Within rVV10, SnCaCl4 (C2/m) is found to have a me* of 0.87 m0. NbAlBa2O6 (Fm-3m) was studied in GGA-PBEsol (remark: doubtful), where its me* equals 0.96 m0. Ba2AlTaO6 (Fm-3m) was studied in DFT-LDA, where its me* equals 0.81 m0. ScSbO4 (P21/c) was studied in mTASK, where its me* equals 0.53 m0. ordered K0.5Rb0.5AlTe2 (P2/m) was studied in GGA-PBEsol, where its me* equals 0.66 m0. Within GGA-PBEsol, Tl3La3S3Te2Se (Cm) (remark: doubtful) is found to have a me* of 0.89 m0. MgCs2I2Br2 (I4/mmm) was studied in r²SCAN, where its me* equals 0.40 m0. Mg2HfGe3O10 (Cm) was studied in r²SCAN, where its me* equals 0.40 m0. Within TASK, Fr2KScBr2Cl4 (I4/mmm) (remark: doubtful) is found to have a me* of 4.23 m0. Within r²SCAN, ordered Ga0.75Al0.25Sb0.5P0.5 (Cmm2) (remark: doubtful) is found to have a me* of 0.17 m0. ordered Mg1.5Hg0.5MnTe3 (P3m1) was studied in GGA-PBEsol (remark: not the ground state; doubtful: the gap is so narrow that the bands may be inverted), where its me* equals 0.13 m0. Cu2LuLaO2Se2 (P4mm) was studied in TASK, where its me* equals 0.31 m0. Within DFT-LDA, InSeS (P21/c) is found to have a me* of 0.40 m0. ordered CuAlSe0.5S0.5Te (C2) was studied in HSE, where its me* equals 0.22 m0. BaSI (Immm) was studied in GLLB-SC, where its me* equals 0.76 m0. CsKPdBr4 (I-4m2) was studied in r2SCAN-L, where its me* equals 1.08 m0. ordered Sr0.5Ca0.5IBr (P-1) was studied in r²SCAN, where its me* equals 1.30 m0. GeBiSe3 (P-31m) was studied in r2SCAN+D3(BJ), where its me* equals 0.15 m0. Within LDA+U, VAlO4 (F-43m) is found to have a me* of 3.67 m0. AlMnSi (Pnma) was studied in GGA-PBEsol (remark: doubtful), where its me* equals 1.25 m0. Within r²SCAN, Zn4CdMgS6 (Pmm2) is found to have a me* of 0.21 m0. Within r²SCAN, ZnLiSH (R-3m) is found to have a me* of 0.74 m0. Within r²SCAN, LiBrF6 (R-3m) (remark: doubtful: two programs disagree under PBEsol) is found to have a me* of 2.26 m0. Na3PTe4 (I-43m) was studied in HLE17, where its me* equals 0.48 m0.